According to r2SCAN+D3(BJ), C2H2O4 [P21/c] (at 4 GPa) has a theoretical band gap of 3.62 eV.
At the r2SCANh level, HgZn$_3$SeTe$_3$ [#160] (at 1 GPa) shows a volume of 28.0 Å³/atom.